WC gives tetragonal Li2YLuF8 (I-4) (remark: doubtful) a hole effective mass mh* harmonically averaged over directions of 7.321 m0.
r²SCAN gives a neutral Ga monovacancy in hexagonal EuGaGe (P6_3/mmc) (supercell size: 36 atoms, reference: pure elements) an energy of formation of 0.95 eV.
MEAM (force field) gives a (001)-oriented tetragonal MnNi2 surface (I4_1/amd) (5.4-Å-thick slab) a surface energy γ of 1.79 J m⁻².
HSE03+SOC predicts that a sheet of trigonal SiTe (P-3m1) (1 monolayer) has an ionization energy of 3.83 eV.
HSE gives a neutral In monovacancy in tetragonal InGa2P3 (P-4m2) (24-atom supercell) (remark: doubtful: the moment doesn't fit the electron count, so bands are partly filled on this k-mesh) a calculated maximum gap around the Fermi energy of 1.080 eV, a calculated energy of the lowest unoccupied state relative to the highest occupied state of 0.000 eV, a cell spin magnetic moment of 0.750 μ_B and a highest spin magnetic moment among all atomic sites of 0.085 μ_B.
HSEsol predicts that a (10-10)-oriented rhombohedral ZrPd4Al3 surface (R-3m) (6.3-Å-thick slab) has a calculated band-gap energy of 0.00 eV.
SevenNet-0 (machine-learned potential) predicts that an Au-on-Pt substitution in orthorhombic Mn2PtNi5 (Pbam) (site fraction 1/4) has a substitution energy E_sub of 0.79 eV.
r²SCAN predicts that tetragonal AlN (P4_2/mnm) has a calculated maximum gap around the Fermi energy of 4.482 eV and a calculated energy of the lowest unoccupied state relative to the highest occupied state of 4.482 eV. When AlN (2H, P63mc) is measured, the band gap is 6.2 eV (direct).
r²SCAN gives a (110)-oriented tetragonal Zr2TiNb2N5 surface (I4mm) (8.8-Å-thick slab) a density of states N(E) averaged over approximately EF ± 0.2 eV of 0.321 states/eV per atom.
GGA-PBEsol predicts that a S-on-O substitution in monoclinic Nb2O2F3 (C2/c) (site fraction 1/8) has a substitution energy E_sub of 3.46 eV.
GGA-PBEsol predicts that tetragonal Zr2Pd2InBi (I-42d) has a hole effective mass mh* harmonically averaged over directions of 0.625 m0.
BEEF-vdW gives a neutral In monovacancy in orthorhombic MgRhIn2 (Cmcm) (supercell size: 24 atoms, reference: pure elements) (remark: doubtful: it includes the strain energy of another functional's geometry) an energy of formation of 0.75 eV.
GGA-PBEsol predicts that a (110)-oriented tetragonal CaSc4Ga5 surface (P4/mmm) (7.1-Å-thick slab) has a surface energy γ of 1.18 J m⁻².
r²SCAN gives a neutral Os vacancy in HfOsP (P31m) (27-atom cell) a density of states N(E) averaged over approximately EF ± 0.4 eV of 0.381 states/eV per atom.
GGA-PBEsol predicts that trigonal Sn2GeSi (P-3m1) has a lowest q = 0 optical phonon frequency ν_opt (minus sign if imaginary) of 27.94 cm⁻¹.
HLE17 predicts that NaSO2 (P2/c) has a calculated lowest direct bandgap of 2.713 eV.